- Ir(111), with a quarter layer of O in fcc hollows (2×2), surface Ir atom (bonded to O and 9 Ir, and to C of the adsorbate; 1.0 Å below the adsorbate-free surface's top heavy atom) beside intact adsorbed COS, coverage 0.98 per nm²: RPBE ΔSCF on r2SCAN+rVV10 geometries (remark: its lab check passed, but had no case like this; at best metastable, as a reacted form is lower) EB(Ir 4f7/2) (EF = 0, calibrated to one experimental line) 60.81 eV, iridium 4f7/2 core-electron binding energy shift (ΔCEBE) from the same level in the substrate 0.00 eV